According to hybrid DFT (HSE06), Ca on Hf's site next to interstitial H in monoclinic HfO2 (space group P21/c) (charge 0, spin 1/2, about C1 symmetry, nucleus: O with 2 Hf at 2.07 to 2.12 Å, 1 O at 2.31 Å and 1 Ca at 2.48 Å, with the most spin) (remark: this charge is never the stable one) has an isotropic ¹⁷O hyperfine constant A_iso of -54.8 MHz, an anisotropic ¹⁷O hyperfine coupling constant b (A∥ = a + 2b) of -98.3 MHz, a nuclear quadrupole coupling constant of ¹⁷O of -11.2 MHz, a quadrupole asymmetry parameter of 0.34, an integrated spin magnetization in the atom's Voronoi volume of 0.636 electrons and a net s-electron spin within the atom's projector augmented-wave sphere of 0.011 electrons.